DFT results

[r²SCAN+rVV10] T-phase (P42/nmc) Hf₀.₅Zr₀.₅O₂ (101) film with 6 layers of metal ions and vacuum on both sides, hkl referred to a 3.6×3.6×5.2 Å cell, Hf/Zr alternating planes, clean surfaces, 1 Ba substituting Hf and 1 O vacancy per 45 Å², dopants in the topmost cation layer (remark: this method missed its lab check; the doped film is only metastable; includes the doped film's leaving its phase with the dopants in the middle): segregation energy from the film's middle (negative if favorable) = -2.189 eV per Ba